Calculated properties

KAlSiO4 (P31c), In substituting for Si, 1 in 6
functional: revTPSS
net spin moment of the cell: 1 μB
largest spin moment on one atom: 0.130 μB

SnGeSb$_{4}$Te$_{8}$ (Cm, #8)
functional: PET-OMat-S+D3(BJ) (machine-learned potential)
bulk modulus: 40 GPa

PtCuAl$_{4}$ (I422, #97), substitutional cadmium impurity at the aluminum site (Cd$_\text{Al}$), on 1 of 16 sublattice sites
functional: MACE-MPA-0 (machine-learned potential)
substitution energy: 0.7 eV

Hf$_{3}$C$_{2}$N(110) slab (I4/mmm, #139), 6.9 Å thick film
functional: DFT-PBEsol
surface energy: 1.9 J/m²

Ti$_{2}$RuAl (P4/mmm, #123)
functional: DFT-PBEsol
elastic Debye temperature: 400.2 K

NaBiSSe(11$\bar{2}$0) slab (R3m, #160), 4.1 Å thick film
functional: AM05
surface energy: 0.3 J/m²

GeSi$_{2}$N$_{4}$ (Cc, #9), substitutional boron impurity at the silicon site (B$_\text{Si}$) (site 2 of 2), 12.5% B-doped
functional: DFT-PBEsol
net spin moment of the cell: 0.998 μB
largest spin moment on one atom: 0.059 μB

orthorhombic PtSi (Pnma), (100) surface, 8.5 Å film
functional: RPBE
work function: 4.9 eV
observed: PtSi (Pnma): work function 4.97 eV

RuCo$_{6}$(001) slab (C2/m, #12), 11.0 Å thick film
functional: DFT-PBEsol
mean distance to the nearest neighbour: 2.405 Å
distance between the film's outermost nuclei: 9.962 Å
shortest distance between two atoms: 2.373 Å

ordered W$_{0.5}$Mo$_{0.5}$N (P6$_{3}$/mmc, #194), neutral molybdenum on the tungsten site (Mo$_\text{W}$), 32 atoms/cell
functional: DFT (LDA)
remark: doubtful: the average over energy may be far from the value at the Fermi level itself, and can even change the other way
density of states within about 0.4 eV of the Fermi level: 0.389 states/eV per atom

half-Heusler YNiSb
functional: SevenNet-l3i5 (machine-learned potential)
shear modulus (Hill average): 34.53 GPa
Young's modulus (Hill average): 93.07 GPa
elastic constant C11: 172.6 GPa
elastic constant C12: 66.53 GPa
elastic constant C44: 25.73 GPa
Poisson's ratio (Hill average): 0.348

TiPtSi (F$\bar{4}$3m, #216), substitutional manganese impurity at the titanium site (Mn$_\text{Ti}$), 12.5% Mn-doped
functional: DFT-r2SCAN
net spin moment of the cell: 3 μB
largest spin moment on one atom: 3.848 μB